DFT results

With LDA, we obtain for Al4Si (space group I4/m) a density of electronic states g(E) within roughly 0.2 eV on either side of the Fermi level of 0.394 states/eV per atom. With PBEsol, we obtain for Ga₄CuNi₂Y (space group R3̄m) a density of electronic states g(E) within roughly 0.2 eV on either side of the Fermi level of 0.426 states/eV per atom, a G_VRH of 42.43 GPa, a VRH Young's modulus of 113.1 GPa, an elastic tensor component C11 of 214.2 GPa, an elastic tensor component C12 of 96.38 GPa and an elastic tensor component C13 of 67.25 GPa. Calculations on a Pb atom occupying a Sb lattice site (Pb_Sb) (4-fold site) in InRh₄Ca₂Sb₃ (space group C222) (1 in 9) with r²SCAN yield a unit-cell parameter a of 6.166 Å, a lattice parameter b of 6.166 Å, a unit-cell parameter c of 11.12 Å, an avg. dopant–NN distance (4 neighbors) of 2.758 Å and a volume change per atom of 0.591 %. With HSE06, we obtain for PbInRu (space group Imma) (remark: doubtful: the cell and its end members may not have kept one structure) a mixing energy relative to RuIn₂ and RuPb₂ in the P4/mmm structure of 20.36 meV/atom. Calculations on GaRh₅Y₆ (space group Immm) with vdW-DF-C09 yield a density of electronic states g(E) within roughly 0.4 eV on either side of the Fermi level of 0.564 states/eV per atom. With r²SCAN, we obtain for a (101)-oriented slab of AgScAs₂ (about 11 Å thick (on the ordered crystal's own axes)) a work function of 3.5 eV. With r²SCAN, we obtain for a (100) slab of ZnZr₂N (space group Cmcm) (4.9 Å film) a work function of 3.3 eV. Calculations on a (110) slab of GaAuZr (space group Pnma) (6.9 Å film) with HSEsol+SOC (remark: doubtful: it includes the strain energy of another functional's geometry) yield an E_surf of 2.0 J m-2. Calculations on a Bi atom occupying a Te lattice site (Bi_Te) in Zn₃MgSe₃Te (space group P3m1) (1 in 4) with HSEsol yield a calculated HOMO-LUMO energy gap ΔEHL of 0.000 eV. Calculations on a free-standing 2D crystal of WSeTe (space group C2/m) (4 layers) with rVV10 yield a density of electronic states g(E) within roughly 0.2 eV on either side of the Fermi level of 0.278 states/eV per atom. With r2SCAN+SOC, we obtain for SnAg₄Au₄ (space group I4/mmm) (remark: doubtful) a density of electronic states g(E) within roughly 0.2 eV on either side of the Fermi level of 0.238 states/eV per atom. With r²SCAN, we obtain for a (001) slab of PdSbF₆ (space group Fm3̄m) (12.5 Å film) a density of electronic states g(E) within roughly 0.2 eV on either side of the Fermi level of 0.736 states/eV per atom.